Computed values

According to r2SCAN+rVV10, ScTi2N2 [Immm] has a work of adhesion to Cu(111) (r2SCAN+rVV10) of 2.41 J/m2, a r2SCAN+rVV10 interfacial energy with Cu(111) of 1.27 J/m2 and a wetting ratio W$_{ad}$/2γ with Cu(111) (r²SCAN+rVV10) of 0.65.
According to r2SCAN+rVV10, Nb2GaC MAX phase [P63/mmc] (partner: Cu(111), face: (0 0 1)) has a work of adhesion to Cu(111) (r2SCAN+rVV10) of 4.30 J/m2.